Computed values

Compound, Symmetry, Case, Theory, Calculated energy band gap [eV]
GaCu₃Hf₂, "R-3m, No. 166", -, DFT-HSE06, 0.00
SnIn₃AlO₈, "Cm, No. 8", -, r²SCAN0, 4.26
Al₃Pt₂Pd, "P4/mmm, No. 123", -, DFT-HSE06, 0.00
OsLuSi₃, "I4mm, No. 107", on the lattice of LaOsSi3, DFT-r2SCAN, 0.00